Computed values

PBE run on rhombohedral CdCuSn2O6 (R3) (remark: doubtful: the cell is unstable against strain in DFT) finished: second-order elastic constant C11 = 202.4 GPa, second-order elastic constant C12 = 166.8 GPa, second-order elastic constant C13 = 81.25 GPa, second-order elastic constant C33 = 161.8 GPa, second-order elastic constant C44 = -55.06 GPa
LDA run on orthorhombic Al3P2As (Imm2) finished: ΔHf = -0.56 eV per atom